First-principles data

Within PBEsol, Ag4MgPd4 [I4/mmm] (+1.5% biaxial strain in the (110) plane) is found to have a volume of 15.7 Å³/atom.
Within PBEsol, IrSb2Zr6 [P-62m] (-1.2% biaxial strain in the (0001) plane) is found to have a volume of 21.0 Å³/atom.